DFT results

triclinic C₁₃H₁₃BrN₂O₃ (P1̄) / r2SCAN+rVV10 / energy above hull 273 meV/atom / cohesive energy 4.88 eV/atom / density 1.74 g/cm³
type-I clathrate Si (Pm-3n) / r2SCAN / mean Bader basin volume (Si) 22.0 Å³